Relaxed structures from a DFT study of these cases:
- an N dangling bond (backed by three Ga) with added F near the interface of Si3N4 on the polar faces of GaN
- an N dangling bond (backed by three Ga) near the interface of Si3N4 on the polar faces of GaN

They can include metastable forms and reference structures, such as a clean host or a free molecule. Learned potentials proposed many of the starting structures, and made any amorphous part.

A periodic cell (FGa75H20N146Si50), relaxed in r2SCAN:
292
Lattice="11.4786 0 0 -0.4415 11.4701 0 -0.2932 -0.2245 23.9293" pbc="T T T"
H 7.205 10.298 0.005
N 10.154 1.231 0.439
N 0.028 6.626 0.545
N 9.179 4.402 0.684
N 1.677 0.427 0.839
N 6.986 1.959 0.8
N 3.833 2.709 0.837
N 0.755 3.561 0.836
N 6.126 4.971 0.765
N 2.157 8.852 0.834
N 10.525 9.63 0.775
N 4.298 11.077 0.776
N 3.041 5.76 0.87
N 8.291 7.348 0.913
N 5.216 8.058 1.005
N 7.401 10.398 0.992
Ga 8.732 2.495 1.245
Ga 10.126 7.833 1.339
Ga 9.219 10.971 1.3
Ga 6.518 0.268 1.445
Ga 3.365 0.899 1.447
Ga 0.393 1.675 1.355
Ga 5.685 3.161 1.408
Ga 10.944 4.87 1.417
Ga 4.731 6.201 1.446
Ga 1.777 7.023 1.367
Ga 0.824 10.179 1.379
Ga 2.568 4.07 1.468
Ga 7.838 5.553 1.458
Ga 3.868 9.367 1.538
Ga 7.012 8.617 1.551
N 0.345 1.736 3.334
N 8.787 2.501 3.266
N 10.959 4.828 3.338
N 10.093 7.842 3.303
N 9.205 10.933 3.285
N 6.521 0.192 3.399
N 3.464 0.944 3.401
N 5.644 3.256 3.37
N 2.559 3.996 3.411
N 7.865 5.545 3.378
N 4.803 6.306 3.404
N 1.683 7.087 3.354
N 3.89 9.368 3.445
N 0.801 10.119 3.356
N 6.987 8.607 3.455
Ga 1.671 0.446 3.984
Ga 10.081 1.231 3.986
Ga 7.005 1.992 3.957
Ga 3.891 2.729 4.029
Ga 0.791 3.503 3.999
Ga 9.203 4.263 3.98
Ga 6.097 5.02 4.029
Ga 3.007 5.799 3.993
Ga -0.064 6.598 4.014
Ga 8.341 7.329 4.014
Ga 2.099 8.858 4.034
Ga 10.516 9.644 3.969
Ga 7.444 10.425 4.004
Ga 5.216 8.079 4.065
Ga 4.334 11.164 4.068
N 6.999 1.983 5.929
N 9.206 4.271 5.931
N 10.518 9.644 5.93
N 1.678 0.453 5.958
N 10.083 1.219 5.951
N 3.893 2.739 5.979
N 0.799 3.506 5.954
N 6.107 5.027 5.966
N 3.01 5.801 5.953
N -0.077 6.579 5.96
N 8.333 7.341 5.954
N 5.217 8.092 5.995
N 2.116 8.872 5.978
N 7.444 10.41 5.955
N 4.334 11.159 6.007
Ga 6.552 0.206 6.601
Ga 3.434 0.963 6.626
Ga 0.369 1.727 6.622
Ga 8.755 2.489 6.584
Ga 5.665 3.238 6.595
Ga 2.567 4.018 6.603
Ga 10.97 4.785 6.591
Ga 7.877 5.549 6.565
Ga 4.774 6.294 6.603
Ga 1.7 7.081 6.598
Ga 10.094 7.875 6.599
Ga 6.995 8.622 6.578
Ga 3.884 9.369 6.614
Ga 0.796 10.149 6.622
Ga 9.206 10.908 6.607
N 8.752 2.494 8.536
N 5.66 3.233 8.544
N 10.985 4.788 8.541
N 7.874 5.563 8.5
N 4.781 6.285 8.548
N 1.71 7.085 8.538
N 10.102 7.902 8.548
N 6.99 8.625 8.52
N 6.541 0.192 8.561
N 3.437 0.964 8.579
N 0.381 1.725 8.595
N 2.57 4.015 8.56
N 3.884 9.354 8.552
N 0.808 10.147 8.592
N 9.207 10.906 8.567
Ga 9.199 4.298 9.128
Ga -0.062 6.598 9.139
Ga 8.328 7.352 9.121
Ga 5.227 8.08 9.141
Ga 10.079 1.225 9.195
Ga 6.987 1.977 9.189
Ga 3.89 2.748 9.22
Ga 0.826 3.511 9.243
Ga 6.122 5.014 9.158
Ga 3.006 5.797 9.201
Ga 2.126 8.857 9.224
Ga 7.437 10.395 9.188
Ga 4.311 11.139 9.177
Ga 1.698 0.44 9.286
Ga 10.538 9.678 9.285
N 8.341 7.374 11.034
N 10.058 1.24 11.134
N 9.194 4.338 11.051
N 6.137 4.982 11.107
N 3 5.799 11.144
N -0.064 6.632 11.057
N 5.241 8.045 11.075
N 4.272 11.092 11.112
N 6.989 1.959 11.156
N 3.891 2.754 11.173
N 0.823 3.525 11.239
N 2.141 8.831 11.179
N 7.425 10.392 11.155
N 1.711 0.426 11.267
N 10.549 9.741 11.316
Ga 6.471 0.153 11.713
Ga 8.77 2.563 11.698
Ga 10.956 4.865 11.654
Ga 7.867 5.62 11.716
Ga 4.793 6.249 11.704
Ga 10.088 7.895 11.731
Ga 6.995 8.585 11.702
Ga 5.663 3.215 11.776
Ga 1.671 7.048 11.816
Ga 3.928 9.28 11.751
Ga 3.484 0.961 11.865
Ga 0.345 1.709 11.854
Ga 2.599 4.05 11.925
Ga 9.122 10.998 11.869
Ga 0.924 10.101 12.011
H 3.755 1.113 13.444
H 0.199 1.519 13.391
N 6.101 -0.009 13.544
N 8.946 2.947 13.549
N 10.792 5.197 13.585
N 8.08 5.772 13.631
N 5.011 6.098 13.598
N 9.997 7.816 13.627
N 6.983 8.277 13.59
N 1.401 7.122 13.738
N 4.058 8.677 13.741
N 2.949 4.272 13.797
N 9.027 -0.013 13.929
N 5.578 3.13 13.863
H -0.016 4.532 14.004
N 1.567 9.809 13.956
H 6.55 3.38 14.084
Si 9.149 4.569 14.082
Si 8.4 7.415 14.147
H 4.263 9.614 14.124
Si 5.495 7.605 14.193
Si -0.218 6.833 14.265
Si 4.555 4.645 14.354
H 0.446 2.656 14.451
Si 2.384 8.33 14.48
H 9.325 10.96 14.478
Si 5.599 1.323 14.574
Si 6.96 11.166 14.613
Si 8.836 1.709 14.708
N 0.551 3.396 15.151
Si 0.896 10.593 15.249
N 7.257 1.366 15.274
Si 2.175 3.901 15.267
N 1.522 0.801 15.499
N 9.202 4.323 15.748
N 10.671 10.639 15.674
N 3.369 2.732 15.844
N 4.656 0.451 15.899
N 10.097 1.831 15.906
N 5.694 7.64 15.903
N 8.471 7.852 15.853
N 6.589 10.164 15.919
N -0.386 6.784 16.014
N 4.71 4.827 16.084
Si 10.613 3.455 16.174
N 2.805 8.034 16.168
Si -0.101 0.8 16.278
Si 3.021 1.171 16.276
H 9.041 5.112 16.361
N 1.954 5.25 16.396
Si 7.04 8.579 16.437
Si 9.806 7.579 16.897
Si 4.377 7.919 16.9
N 1.292 10.024 16.891
Si 5.273 10.856 16.913
Si 4.539 3.335 16.977
H 6.426 2.056 17.052
Si 3.45 5.388 17.202
Si 0.503 5.747 17.152
Si -0.36 10.193 17.296
N 4.251 9.57 17.525
N 11.075 4.205 17.613
Si 2.513 9.161 17.599
N 5.7 2.355 17.709
H 6.813 6.04 17.84
N 2.593 1.348 17.924
N 10.307 8.91 17.938
N -0.14 0.312 17.999
N 9.398 6.429 18.088
N 4.067 6.692 18.101
N 7.094 8.759 18.147
N 6.864 0.114 18.161
N 3.499 3.994 18.194
H 2.056 0.604 18.342
H 8.748 2.133 18.647
N 0.608 6.741 18.588
Si 7.929 5.985 18.798
Si 2.671 2.726 18.934
Si 7.381 10.354 18.869
Si 5.922 1.268 19.138
N 9.647 2.2 19.118
Si 10.066 3.881 19.052
N 8.358 4.419 19.335
N 2.109 8.845 19.332
Si 10.368 0.68 19.416
Si 10.569 6.507 19.372
N 8.987 10.667 19.497
Si 10.117 9.292 19.642
Si 6.507 8.122 19.716
Si 4.285 6.277 19.828
N 4.976 -0.059 19.928
Si 1.609 7.264 19.941
N 1.294 3.025 19.959
N 3.802 2.301 20.128
N 10.93 4.973 20.078
N 5.433 4.893 20.16
N 7.503 6.858 20.249
N 2.569 5.856 20.272
N 9.904 7.767 20.317
N 4.901 7.927 20.266
N 6.65 9.752 20.306
N 6.398 2.464 20.359
Si 7.12 4.023 20.434
N 2.143 0.318 20.502
Si 1.128 4.651 20.612
N -0.021 9.884 20.596
Si 1.726 10.063 20.578
Si 4.896 3.362 20.75
Si 3.778 0.734 20.793
Si 4.797 9.753 20.794
Si 1.134 1.597 21.049
N 10.995 0.935 21.131
H -0.381 10.696 21.114
Si 8.696 7.379 21.47
H 0.168 8.231 21.521
N 0.707 7.366 21.564
N 3.153 9.889 21.66
Si 7.27 10.114 21.902
N 8.377 0.302 22.126
N 7.376 4.268 22.173
N 0.777 4.829 22.323
N 8.218 8.764 22.312
N 4.522 3.627 22.412
N 9.545 6.027 22.365
N 5.555 10.233 22.369
H 7.567 0.842 22.454
N 4.07 0.936 22.473
Si 9.811 1.263 22.489
N 1.675 2.3 22.536
N 10.129 3.034 22.52
H 5.547 6.086 22.529
Si -0.162 6.236 22.646
Si 8.973 4.391 22.833
Si 5.797 4.707 22.937
Si 4.061 10.827 22.949
Si 3.428 2.403 23.041
Si 0.383 3.351 23.041
F 4.774 7.891 23.484
H 1.949 8.627 23.743
H 10.156 9.388 23.683
H 7.943 7.271 23.831

A periodic cell (FGa75H20N146Si50, charge +1, net moment 1 μB), relaxed in r2SCAN:
292
Lattice="11.4786 0 0 -0.4415 11.4701 0 -0.2932 -0.2245 23.9293" pbc="T T T"
H 7.202 10.295 0.005
N 10.154 1.231 0.438
N 0.028 6.628 0.544
N 9.178 4.403 0.684
N 6.985 1.96 0.796
N 3.833 2.712 0.837
N 0.754 3.563 0.836
N 6.124 4.973 0.766
N 2.158 8.853 0.832
N 10.524 9.631 0.773
N 4.296 11.081 0.775
N 1.676 0.432 0.861
N 3.04 5.761 0.88
N 8.29 7.348 0.914
N 5.215 8.059 1.003
N 7.4 10.398 0.991
Ga 8.729 2.496 1.247
Ga 10.124 7.835 1.34
Ga 9.217 10.97 1.301
Ga 6.52 0.269 1.447
Ga 0.384 1.683 1.361
Ga 5.687 3.162 1.412
Ga 10.943 4.872 1.42
Ga 4.734 6.204 1.449
Ga 1.774 7.027 1.371
Ga 0.822 10.172 1.379
Ga 3.373 0.903 1.453
Ga 2.566 4.067 1.473
Ga 7.838 5.554 1.461
Ga 3.868 9.368 1.539
Ga 7.012 8.617 1.553
N 0.345 1.736 3.335
N 8.786 2.501 3.266
N 10.958 4.828 3.339
N 10.092 7.841 3.303
N 9.204 10.932 3.285
N 6.521 0.192 3.4
N 3.463 0.944 3.403
N 5.644 3.255 3.371
N 2.558 3.996 3.413
N 7.864 5.544 3.38
N 4.801 6.305 3.405
N 1.683 7.086 3.354
N 3.89 9.368 3.445
N 0.802 10.119 3.354
N 6.987 8.606 3.456
Ga 1.67 0.446 3.987
Ga 10.078 1.23 3.986
Ga 7.004 1.991 3.959
Ga 3.891 2.73 4.032
Ga 0.79 3.503 4.001
Ga 9.202 4.262 3.981
Ga 6.097 5.019 4.031
Ga 3.006 5.799 3.996
Ga -0.065 6.598 4.015
Ga 8.34 7.328 4.015
Ga 2.1 8.857 4.034
Ga 10.515 9.643 3.968
Ga 7.443 10.424 4.004
Ga 5.216 8.078 4.066
Ga 4.335 11.163 4.069
N 6.998 1.981 5.931
N 9.206 4.269 5.933
N 10.518 9.642 5.929
N 1.678 0.451 5.959
N 10.083 1.217 5.951
N 3.892 2.737 5.982
N 0.799 3.504 5.956
N 6.106 5.025 5.969
N 3.01 5.798 5.957
N -0.076 6.577 5.962
N 8.333 7.339 5.955
N 5.216 8.089 5.996
N 2.116 8.869 5.978
N 7.443 10.407 5.955
N 4.333 11.157 6.008
Ga 6.552 0.203 6.6
Ga 3.434 0.96 6.625
Ga 0.369 1.724 6.621
Ga 8.755 2.486 6.583
Ga 5.665 3.235 6.594
Ga 2.566 4.016 6.603
Ga 10.97 4.783 6.59
Ga 7.876 5.547 6.564
Ga 4.774 6.292 6.603
Ga 1.7 7.079 6.598
Ga 10.093 7.873 6.597
Ga 6.995 8.619 6.576
Ga 3.883 9.366 6.613
Ga 0.795 10.147 6.621
Ga 9.206 10.905 6.605
N 8.752 2.49 8.537
N 5.659 3.23 8.548
N 10.985 4.784 8.543
N 7.872 5.559 8.502
N 1.71 7.08 8.541
N 10.101 7.898 8.548
N 6.989 8.62 8.52
N 6.541 0.188 8.562
N 3.436 0.96 8.581
N 0.381 1.721 8.597
N 2.569 4.011 8.565
N 4.779 6.281 8.553
N 3.884 9.35 8.553
N 0.808 10.143 8.593
N 9.207 10.903 8.566
Ga 9.197 4.294 9.125
Ga -0.063 6.595 9.136
Ga 8.328 7.348 9.117
Ga 5.227 8.077 9.137
Ga 10.079 1.221 9.192
Ga 6.989 1.971 9.184
Ga 3.89 2.741 9.213
Ga 0.823 3.506 9.238
Ga 6.122 5.011 9.154
Ga 3.005 5.792 9.199
Ga 2.125 8.853 9.219
Ga 7.438 10.39 9.182
Ga 4.311 11.134 9.173
Ga 1.697 0.436 9.284
Ga 10.537 9.673 9.278
N 8.339 7.37 11.034
N 10.059 1.237 11.134
N 9.192 4.333 11.05
N 6.137 4.979 11.111
N -0.065 6.628 11.058
N 5.24 8.039 11.077
N 4.273 11.085 11.111
N 6.989 1.953 11.156
N 3.893 2.746 11.178
N 0.823 3.521 11.244
N 3 5.79 11.157
N 2.14 8.823 11.179
N 7.427 10.386 11.151
N 1.711 0.421 11.27
N 10.549 9.735 11.313
Ga 10.952 4.863 11.649
Ga 6.475 0.145 11.704
Ga 8.771 2.558 11.694
Ga 7.869 5.618 11.711
Ga 4.796 6.246 11.698
Ga 10.085 7.892 11.726
Ga 6.995 8.581 11.696
Ga 3.926 9.275 11.744
Ga 5.669 3.21 11.761
Ga 1.667 7.045 11.811
Ga 3.485 0.948 11.863
Ga 0.343 1.703 11.855
Ga 2.601 4.034 11.897
Ga 9.125 10.992 11.86
Ga 0.919 10.094 12.001
H 3.762 1.11 13.443
H 0.201 1.534 13.396
N 6.114 -0.02 13.539
N 8.937 2.945 13.549
N 10.779 5.196 13.582
N 8.068 5.771 13.633
N 4.998 6.096 13.604
N 9.994 7.812 13.625
N 6.979 8.276 13.588
N 1.409 7.093 13.745
N 4.054 8.67 13.742
N 2.978 4.246 13.825
N 9.037 -0.019 13.926
N 5.588 3.123 13.88
H -0.032 4.528 13.996
N 1.554 9.787 13.956
H 6.568 3.363 14.078
Si 9.138 4.566 14.081
Si 8.397 7.414 14.147
H 4.256 9.609 14.121
Si 5.492 7.612 14.195
Si -0.227 6.827 14.265
H 0.452 2.672 14.45
Si 4.605 4.639 14.376
Si 2.383 8.32 14.484
H 9.337 10.954 14.473
Si 5.628 1.31 14.563
Si 6.973 11.152 14.607
Si 8.845 1.701 14.702
N 0.542 3.413 15.152
Si 0.893 10.586 15.246
N 7.268 1.354 15.273
Si 2.143 3.941 15.304
N 1.528 0.799 15.486
N 10.672 10.643 15.674
N 9.191 4.325 15.751
N 4.66 0.478 15.887
N 10.103 1.835 15.901
N 3.33 2.774 15.867
N 5.693 7.639 15.904
N 8.469 7.853 15.852
N 6.587 10.162 15.918
N -0.39 6.787 16.014
N 4.73 4.832 16.098
Si 10.601 3.461 16.179
N 2.806 8.032 16.172
Si -0.1 0.801 16.274
Si 3.025 1.169 16.253
H 9.03 5.117 16.359
N 1.956 5.276 16.41
Si 7.039 8.578 16.441
Si 9.803 7.584 16.899
Si 4.38 7.931 16.902
N 1.292 10.027 16.888
Si 5.279 10.866 16.912
Si 4.564 3.351 16.993
H 6.439 2.06 17.054
Si 3.457 5.406 17.212
Si 0.49 5.761 17.162
Si -0.36 10.196 17.296
N 4.246 9.585 17.513
N 11.076 4.211 17.612
Si 2.511 9.166 17.602
N 5.707 2.355 17.708
H 6.814 6.041 17.84
N 2.599 1.36 17.904
N 10.306 8.914 17.937
N -0.13 0.319 17.997
N 9.399 6.433 18.091
N 4.077 6.702 18.106
N 7.091 8.762 18.148
N 6.863 0.118 18.159
N 3.499 3.994 18.184
H 1.997 0.637 18.276
N 0.604 6.75 18.592
H 8.741 2.138 18.664
Si 7.929 5.988 18.8
Si 2.672 2.723 18.938
Si 7.382 10.357 18.869
Si 5.923 1.266 19.147
N 9.651 2.204 19.112
Si 10.065 3.885 19.055
N 8.361 4.422 19.336
N 2.112 8.848 19.33
Si 10.37 0.685 19.416
Si 10.567 6.512 19.379
N 8.989 10.673 19.491
Si 10.116 9.296 19.643
Si 6.51 8.127 19.721
Si 4.289 6.287 19.839
N 4.979 -0.06 19.927
Si 1.609 7.269 19.944
N 1.3 3.028 19.959
N 3.817 2.298 20.113
N 10.934 4.976 20.078
N 5.43 4.893 20.151
N 2.571 5.858 20.264
N 7.503 6.86 20.251
N 9.902 7.773 20.32
N 4.902 7.933 20.271
N 6.653 9.757 20.307
N 6.404 2.466 20.358
Si 7.126 4.025 20.437
N 2.144 0.325 20.486
Si 1.13 4.654 20.614
N -0.019 9.888 20.593
Si 1.727 10.069 20.572
Si 3.779 0.733 20.79
Si 4.9 3.363 20.753
Si 4.799 9.756 20.798
Si 1.133 1.597 21.05
N 10.995 0.937 21.129
H -0.38 10.698 21.113
Si 8.695 7.382 21.476
H 0.172 8.234 21.522
N 0.708 7.367 21.561
N 3.151 9.898 21.657
Si 7.271 10.12 21.905
N 8.376 0.306 22.124
N 7.374 4.272 22.173
N 0.78 4.83 22.324
N 8.216 8.768 22.314
N 4.519 3.629 22.41
N 9.547 6.029 22.364
N 5.554 10.237 22.369
H 7.568 0.846 22.458
N 4.068 0.94 22.469
Si 9.809 1.266 22.492
N 1.673 2.297 22.536
N 10.13 3.037 22.518
H 5.542 6.085 22.525
Si -0.162 6.238 22.65
Si 8.973 4.393 22.836
Si 5.796 4.708 22.94
Si 3.427 2.405 23.043
Si 0.381 3.352 23.042
Si 4.061 10.832 22.951
F 4.774 7.89 23.482
H 1.95 8.626 23.741
H 10.154 9.387 23.68
H 7.94 7.27 23.832

A periodic cell (FGa75H20N146Si50, charge +2), relaxed in r2SCAN:
292
Lattice="11.4786 0 0 -0.4415 11.4701 0 -0.2932 -0.2245 23.9293" pbc="T T T"
H 7.209 10.294 0.003
N 10.154 1.23 0.437
N 0.026 6.629 0.542
N 9.178 4.401 0.682
N 6.985 1.958 0.794
N 3.834 2.711 0.835
N 0.752 3.562 0.836
N 6.124 4.971 0.762
N 2.158 8.855 0.829
N 10.524 9.632 0.77
N 4.295 11.079 0.776
N 1.676 0.437 0.882
N 3.037 5.761 0.905
N 8.289 7.348 0.912
N 5.215 8.059 0.998
N 7.401 10.398 0.99
Ga 8.729 2.496 1.253
Ga 10.119 7.837 1.344
Ga 9.217 10.969 1.307
Ga 0.373 1.689 1.37
Ga 5.689 3.163 1.415
Ga 10.939 4.872 1.424
Ga 1.761 7.037 1.378
Ga 0.819 10.166 1.382
Ga 6.522 0.266 1.451
Ga 3.384 0.905 1.461
Ga 2.561 4.053 1.478
Ga 7.839 5.554 1.462
Ga 4.747 6.207 1.451
Ga 3.869 9.367 1.542
Ga 7.012 8.617 1.554
N 0.345 1.737 3.336
N 8.786 2.501 3.264
N 10.958 4.829 3.339
N 10.093 7.843 3.302
N 9.205 10.934 3.285
N 6.521 0.193 3.399
N 3.463 0.946 3.404
N 5.645 3.255 3.369
N 2.559 3.999 3.411
N 7.864 5.545 3.377
N 4.799 6.304 3.4
N 1.683 7.087 3.352
N 3.89 9.369 3.444
N 0.803 10.123 3.35
N 6.986 8.607 3.453
Ga 1.67 0.448 3.995
Ga 10.077 1.23 3.991
Ga 7.005 1.991 3.965
Ga 3.894 2.732 4.036
Ga 0.788 3.506 4.006
Ga 9.201 4.263 3.984
Ga 6.098 5.02 4.032
Ga 3.006 5.801 4.004
Ga -0.068 6.599 4.018
Ga 8.34 7.33 4.017
Ga 2.102 8.861 4.037
Ga 10.514 9.645 3.972
Ga 7.444 10.424 4.007
Ga 5.217 8.081 4.068
Ga 4.337 11.163 4.073
N 6.999 1.984 5.931
N 9.207 4.272 5.932
N 10.52 9.645 5.929
N 1.679 0.454 5.961
N 10.085 1.22 5.951
N 3.893 2.741 5.981
N 0.801 3.506 5.955
N 6.106 5.029 5.967
N 3.01 5.802 5.956
N -0.075 6.58 5.96
N 8.334 7.342 5.953
N 5.217 8.091 5.994
N 2.116 8.873 5.977
N 7.445 10.41 5.954
N 4.334 11.161 6.008
Ga 6.554 0.206 6.602
Ga 3.435 0.964 6.628
Ga 0.37 1.727 6.626
Ga 8.756 2.49 6.586
Ga 5.667 3.239 6.597
Ga 2.567 4.019 6.607
Ga 10.97 4.786 6.592
Ga 7.878 5.551 6.565
Ga 4.776 6.296 6.606
Ga 1.7 7.082 6.601
Ga 10.094 7.876 6.598
Ga 6.997 8.621 6.578
Ga 3.884 9.369 6.614
Ga 0.796 10.15 6.626
Ga 9.207 10.908 6.606
N 8.754 2.494 8.537
N 5.661 3.234 8.548
N 10.987 4.788 8.543
N 7.875 5.563 8.501
N 1.711 7.085 8.54
N 10.104 7.903 8.547
N 6.991 8.624 8.519
N 6.543 0.192 8.561
N 3.438 0.966 8.582
N 0.384 1.726 8.598
N 2.571 4.016 8.564
N 4.782 6.286 8.551
N 3.886 9.354 8.552
N 0.811 10.149 8.595
N 9.21 10.908 8.566
Ga 9.2 4.298 9.125
Ga -0.062 6.599 9.136
Ga 8.329 7.353 9.118
Ga 5.23 8.081 9.138
Ga 10.081 1.225 9.193
Ga 6.99 1.975 9.185
Ga 3.892 2.748 9.216
Ga 0.825 3.511 9.24
Ga 6.125 5.016 9.153
Ga 3.008 5.798 9.198
Ga 2.128 8.858 9.219
Ga 7.441 10.394 9.181
Ga 4.313 11.139 9.171
Ga 1.7 0.443 9.286
Ga 10.539 9.678 9.278
N 8.342 7.375 11.035
N 10.063 1.242 11.135
N 9.195 4.338 11.051
N 6.14 4.984 11.108
N -0.063 6.633 11.058
N 5.244 8.044 11.077
N 7.431 10.39 11.15
N 4.274 11.091 11.11
N 6.992 1.956 11.156
N 3.894 2.756 11.18
N 0.826 3.527 11.244
N 3.004 5.798 11.152
N 2.142 8.829 11.179
N 1.718 0.43 11.278
N 10.552 9.74 11.314
Ga 10.955 4.866 11.647
Ga 6.478 0.148 11.699
Ga 8.773 2.562 11.694
Ga 7.871 5.621 11.706
Ga 4.799 6.25 11.694
Ga 10.089 7.897 11.723
Ga 6.998 8.587 11.696
Ga 3.929 9.281 11.739
Ga 5.672 3.217 11.761
Ga 1.671 7.049 11.806
Ga 3.495 0.959 11.857
Ga 0.345 1.711 11.857
Ga 2.601 4.047 11.906
Ga 9.127 10.998 11.857
Ga 0.922 10.102 11.995
H 3.823 1.131 13.449
H 0.197 1.537 13.398
N 6.106 -0.032 13.533
N 8.935 2.949 13.55
N 10.785 5.197 13.584
N 8.074 5.776 13.63
N 5.012 6.095 13.602
N 9.996 7.81 13.626
N 6.981 8.282 13.592
N 1.408 7.104 13.742
N 4.056 8.67 13.742
N 2.967 4.271 13.816
N 9.028 -0.014 13.927
N 5.583 3.128 13.87
H -0.027 4.528 13.996
N 1.558 9.792 13.956
H 6.561 3.366 14.083
Si 9.142 4.568 14.08
Si 8.397 7.419 14.147
H 4.261 9.611 14.116
Si 5.495 7.613 14.192
Si -0.223 6.825 14.263
Si 4.591 4.638 14.364
Si 5.593 1.307 14.538
H 0.447 2.669 14.451
Si 2.386 8.326 14.473
H 9.327 10.958 14.472
Si 6.964 11.157 14.603
Si 8.83 1.703 14.701
N 0.544 3.406 15.158
Si 0.887 10.584 15.245
N 7.247 1.356 15.261
Si 2.154 3.926 15.287
N 1.518 0.794 15.49
N 10.665 10.637 15.674
N 9.195 4.33 15.751
N 4.651 0.463 15.888
N 10.09 1.834 15.906
N 3.338 2.755 15.858
N 5.695 7.636 15.904
N 8.471 7.852 15.854
N 6.584 10.162 15.917
N -0.385 6.786 16.016
N 4.725 4.825 16.094
Si 10.6 3.457 16.177
N 2.809 8.03 16.171
Si -0.111 0.799 16.27
Si 3.014 1.166 16.258
H 9.033 5.123 16.357
N 1.959 5.265 16.412
Si 7.04 8.578 16.436
Si 9.805 7.581 16.897
Si 4.383 7.919 16.902
N 1.286 10.02 16.889
Si 5.277 10.866 16.901
H 6.426 2.048 17.048
Si 4.549 3.338 16.979
Si 3.461 5.395 17.21
Si 0.493 5.753 17.158
Si -0.366 10.194 17.294
N 4.239 9.579 17.508
N 11.073 4.207 17.616
Si 2.504 9.161 17.601
N 5.688 2.332 17.701
H 6.815 6.036 17.841
N 2.586 1.35 17.91
N 10.305 8.91 17.941
N -0.138 0.314 17.998
N 9.403 6.436 18.098
N 4.074 6.696 18.107
N 7.089 8.76 18.146
N 6.856 0.111 18.158
N 3.501 3.99 18.191
H 1.986 0.629 18.286
H 8.753 2.134 18.641
N 0.608 6.743 18.595
Si 7.932 5.982 18.796
Si 2.67 2.718 18.934
Si 7.379 10.354 18.868
Si 5.913 1.257 19.141
N 9.648 2.2 19.119
Si 10.068 3.878 19.055
N 8.366 4.42 19.34
N 2.112 8.842 19.33
Si 10.368 0.682 19.416
Si 10.572 6.509 19.381
N 8.984 10.67 19.495
Si 10.112 9.3 19.638
Si 6.511 8.127 19.715
Si 4.291 6.28 19.835
N 4.977 -0.072 19.931
Si 1.614 7.263 19.941
N 1.306 3.023 19.969
N 3.82 2.288 20.106
N 5.437 4.892 20.15
N 10.944 4.973 20.079
N 7.511 6.864 20.249
N 6.4 2.465 20.343
N 2.575 5.856 20.272
N 9.897 7.773 20.324
N 4.905 7.927 20.269
N 6.653 9.754 20.307
Si 7.13 4.019 20.436
N 2.143 0.316 20.491
Si 1.142 4.65 20.619
N -0.023 9.88 20.596
Si 1.725 10.061 20.575
Si 4.896 3.362 20.745
Si 3.777 0.728 20.79
Si 4.798 9.746 20.801
N 10.993 0.929 21.131
Si 1.13 1.589 21.052
H -0.387 10.687 21.122
N 0.692 7.36 21.55
Si 8.692 7.376 21.485
H 0.17 8.237 21.522
N 3.148 9.886 21.66
Si 7.269 10.12 21.905
N 8.372 0.304 22.128
N 7.374 4.263 22.17
N 0.784 4.827 22.328
N 8.213 8.765 22.316
N 4.517 3.625 22.404
N 9.546 6.021 22.36
N 5.552 10.232 22.368
H 7.569 0.836 22.485
N 4.067 0.934 22.468
Si 9.809 1.262 22.495
N 1.67 2.287 22.542
N 10.131 3.033 22.514
H 5.542 6.08 22.519
Si -0.166 6.232 22.654
Si 8.971 4.385 22.837
Si 5.796 4.704 22.938
Si 3.429 2.399 23.043
Si 0.378 3.346 23.044
Si 4.059 10.826 22.955
F 4.769 7.886 23.477
H 1.952 8.627 23.738
H 10.154 9.389 23.678
H 7.936 7.27 23.83
